DFT results

NpTlRb2F8 in I-4m2, No. 119 | r2SCAN+U | E_f -3.2 eV/atom
PtSrO3 in Pnma, No. 62 | r2SCAN shifted to the HSE06 gap | computed absorption onset relative to the band gap 0.09 eV | optical absorption edge at 10 μm⁻¹ (direct transitions only) 2.14 eV | coefficient of direct absorption for 589 nm light 8.3 per μm | ideal solar cell efficiency for a 0.5 μm thick absorber with direct absorption only 25.3 %